DFT results

formula  case  theory  Wiberg bond order from Cu to F  lowest Wiberg bond order from Cu to water  highest Wiberg bond order from Cu to water
aqueous-phase [CuF(H2O)5]+  octahedral coordination, spin doublet  ωB97M-V/SMD//B3LYP-D4 with no outer waters  0.27  0.07  0.16